Calculated properties

La/MgS(3 ML)/Si(110) was studied in our DFT code (PBE), where its electron injection barrier equals 0.889 eV, its log₁₀(midgap DOS) equals 12.88 per eV and cm² and its W<sub>sep</sub> equals 1.31 J/m2. Al<sub>35</sub>Ga<sub>10</sub>B<sub>3</sub>N<sub>48</sub>:Sn was studied in our DFT code (r²SCAN, Freysoldt), where its (+/−) CTL depth equals 0.146 eV, its effective electron correlation energy U equals 0.237 eV and its vertical (optical) ionisation energy equals 1.05 eV. Within HSE06 defect energies in mass action, WSe<sub>2</sub> with Nb impurities at 10^20.6 cm⁻³, grown at 1100 °C under conditions corresponding to 0.5 on a scale from anion-poor (0) to anion-rich (1) is found to have a log₁₀ of the valence-band hole concentration in cm⁻³ of 20.60, a decimal logarithm of the solubility in atoms per cubic centimetre of 21.03 and a supersaturation expressed as a chemical potential difference of -0.291 eV. SrNdGaO4 (space group I4mm) was studied in DFT (r2SCAN), where its formation energy per atom equals -2.96 eV atom⁻¹. Within VASP (PBE), TaC on 1.8 nm HfO2 and 0.7 nm SiO2, cap plane with 1 Ti, oxygen plane with 3 N is found to have a threshold gate voltage of 0.439 V, a decimal logarithm of the gate-oxide leakage current density of -4.58 A/cm² and an EWF of 4.64 eV. Pt<sub>2</sub>Ca<sub>3</sub> (space group R-3) was studied in DFT (r2SCAN), where its crystal density equals 6.78 g/cm³, its signed distance to the hull of all other phases (positive above) equals -17 meV/atom, its cohesive energy E<sub>c</sub> equals 4.43 eV atom⁻¹ and its Fermi-level density of states equals 0.38 per eV per atom. A (001) slab of In<sub>2</sub>Rb<sub>4</sub>O<sub>3</sub> (space group C2/m) was studied in r²SCAN+rVV10, where its ionization potential (semilocal DFT) equals 2.47 eV and its semi-local DFT electron affinity (EA) equals 1.64 eV. Within DFT-PBE, Al<sub>2</sub>Ba (space group Imma) is found to have a crystal density of 3.89 g/cm³, a signed distance to the hull of all other phases (positive above) of 4 meV/atom, a cohesive energy E<sub>c</sub> of 3.17 eV atom⁻¹ and a Fermi-level density of states of 0.14 per eV per atom. Hydrogen at an interstitial site in Cu<sub>2</sub>BaTe<sub>2</sub> (space group Pnma) was studied in r²SCAN, against HSE06's band edges, where its E<sub>C</sub> − E<sub>D</sub> equals 1.03 eV, its acceptor level of interstitial hydrogen above the valence-band maximum equals 0.43 eV and its ionization energy of the deepest defect level, measured from the nearer band edge equals 0.43 eV. The (021) surface of HfTa (space group Cmme) was studied in r²SCAN+rVV10, where its surface energy γ equals 2.17 J/m2. Within r²SCAN+rVV10, a (331) slab of AlPtLi<sub>2</sub> (space group F-43m) is found to have a surface energy γ of 1.21 J/m2. magnesium-doped GaAs with a dopant concentration of 10^16.4 cm⁻³, annealed at 400 °C after growth at 600 °C, an anion share of 0.2 and a hydrogen partial pressure of 10^−1 bar was studied in our DFT code (r²SCAN), where its log₁₀ of the valence-band hole concentration in cm⁻³ equals 16.40 and its supersaturation expressed as a chemical potential difference equals -0.590 eV. Within our DFT code (PBEsol), In2O3: In2O3 with 2 Sn added and 3 In removed, in charge state −1, structure af1461 is found to have a ΔE vs. initial structure of -0.25 eV. Within r²SCAN+rVV10, Na2BaTe2 (space group P-3m1) is found to have a net magnetization of 0.00 μB per atom. AlRbO<sub>2</sub> (space group Fd-3m) was studied in DFT (r2SCAN), where its theoretical band gap equals 4.26 eV. Within r²SCAN+U, scaled to measurement, adamite (Zn<sub>2</sub>AsO<sub>5</sub>H) is found to have a Mn²⁺ emission energy (r2SCAN+U) of 1.63 eV. Within DFT-PBE, IrPa<sub>3</sub> (space group Pm-3m) is found to have a crystal density of 16.28 g/cm³, a signed distance to the hull of all other phases (positive above) of 390 meV/atom, a cohesive energy E<sub>c</sub> of 7.10 eV atom⁻¹ and a Fermi-level density of states of 2.60 per eV per atom. Within DFT-PBE, the (110) surface of CaPt (space group Pm-3m) is found to have a work function Φ of 3.37 eV. Within DFT (r2SCAN), Co<sub>3</sub>Se<sub>8</sub> (space group R-3) is found to have a formation energy per atom of -0.26 eV atom⁻¹. A (110) slab of marcasite-type RuSb<sub>2</sub> was studied in DFT-PBE, where its surface energy γ equals 1.09 J/m2. Within DFT (r2SCAN), a (100) slab of Ti<sub>6</sub>Ge<sub>5</sub> (space group Ibam) (remark: on (100), nearest to Ti) is found to have a ΔE‡_diss(H<sub>2</sub>*, r²SCAN) of 0.12 eV and a r²SCAN transition state energy for dissociative chemisorption of H<sub>2</sub> of -0.27 eV. Within DFT (r2SCAN), PtLaKO<sub>4</sub> (space group P-42<sub>1</sub>m) is found to have a theoretical band gap of 0.00 eV. potassium-doped SnS with a dopant concentration of 10^20.2 cm⁻³, annealed at 275 °C after growth at 600 °C, an anion share of 1 and a hydrogen partial pressure of 10^−2.5 bar was studied in VASP (PBEsol with hybrid band edges) (remark: hydrogen from H2 or its compound with the anion, whichever gives it the lower chemical potential), where its log₁₀ of the valence-band hole concentration in cm⁻³ equals 20.20, its thermal ionisation energy of the acceptor equals 0.00140 eV, its decimal logarithm of the solubility in atoms per cubic centimetre equals 19.83 and its supersaturation expressed as a chemical potential difference equals 0.143 eV. Within DFT (r2SCAN), UBaSi<sub>2</sub>O<sub>8</sub> (space group Cmcm) is found to have a net magnetization of 0.00 μB per atom. Within r²SCAN+rVV10, ScRh3B (space group Pm-3m) is found to have a crystal density of 8.91 g/cm³, a cohesive energy E<sub>c</sub> of 6.39 eV atom⁻¹ and a Fermi-level density of states of 0.67 per eV per atom. Within r²SCAN+rVV10, delafossite AlAgO<sub>2</sub> (space group R-3m) is found to have a net magnetization of 0.00 μB per atom. Within r²SCAN+rVV10, CsS<sub>2</sub> (space group Cm) is found to have a formation energy per atom of -0.84 eV atom⁻¹. GaP incorporating 50% InP and 10^19.24 magnesium atoms per cm³, grown at 1000 °C with anion share 0.8 under a hydrogen pressure of 10^−2 bar and subsequently heat-treated at 500 °C was studied in our DFT code (r²SCAN), where its log₁₀ of the valence-band hole concentration in cm⁻³ equals 19.24, its thermal ionisation energy of the acceptor equals 0.0362 eV and its supersaturation expressed as a chemical potential difference equals -0.0655 eV. Within hybrid DFT (HSE06), layered LiRhO2 (space group R-3m) is found to have a theoretical band gap of 3.38 eV. Within a learned potential, on slabs that it relaxed and DFT didn't, MnLaSi (space group P4/nmm) is found to have a Wulff-averaged surface energy from slabs optimized by a machine learning interatomic potential without DFT relaxation of 1.08 J/m2, a relative area of the predominant {hkl} family on the equilibrium crystal shape (ECS), from MLIP-optimized slabs without DFT reoptimization of 38 %, an equilibrium morphology flatness from MLFF-optimised slabs without DFT re-optimisation of 1.63, a Wulff shape elongation (MLIP-relaxed slabs, no DFT relaxation) of 1 and a sphericity of the equilibrium crystal shape from slabs relaxed with a machine-learning potential rather than DFT of 0.88. Within DFT (r2SCAN), Cu<sub>2</sub>AcCa<sub>2</sub>Si<sub>2</sub> (space group C2/m) is found to have a crystal density of 4.85 g/cm³, a cohesive energy E<sub>c</sub> of 4.00 eV atom⁻¹ and a Fermi-level density of states of 0.509 per eV per atom. Within DFT (r2SCAN), the (111) surface of ScNi2Al (space group Fm-3m) (no spin) is found to have a surface energy γ of 1.86 J/m2.